DFT results

Crystal  Space group  System  Method  Result
Be(NO3)2  I-42d  -  r²SCAN+rVV10  volume 20.6 Å³ per atom
La4O10  C2/m, No. 12  -  r2SCAN  largest atomic moment 0.56 μB; magnetisation 0.00 T; lead of parallel spins over the best other order -3 meV per magnetic atom
aluminum rhodium oxide (AlRhO2)  R-3m, No. 166  -  r2SCAN  shear modulus 131 GPa; Young's modulus 329 GPa
strontium ruthenium oxide (Sr2Ru3O8)  C2/m, No. 12  -  HSE06  calculated least direct gap 1.94 eV
magnesium hafnium titanium nitride (MgHf2Ti3N6)  C2/m, No. 12  (131) facet  r2SCAN  work function 2.38 eV
copper palladium tungsten telluride (CuPd2WTe4)  P-42m, No. 111  (100) facet  r²SCAN+rVV10  surface energy 0.59 J/m²
La18OTe35  Pm, No. 6  (001) facet  RPBE  adsorption energy of N by RPBE 0.45 eV
In2P3N7  Cmc2_1, No. 36  -  r2SCAN  bulk modulus 116 GPa
Cd2CaSi2I6F8  P-3, No. 147  -  r2SCAN  formation energy -2.29 eV per atom
ZrCuKTeSe2  Pnma, No. 62  -  HSE06  calculated least direct gap 0.58 eV; calculated band gap with spin-orbit coupling 0.50 eV
intermetallic Pd3Ag2Au4  P31m, No. 157  (0001) facet  r2SCAN  surface energy 0.95 J/m²
GeF2  Pnma, No. 62  start: r²SCAN  GW (G0W0@r²SCAN)  calculated band gap 6.97 eV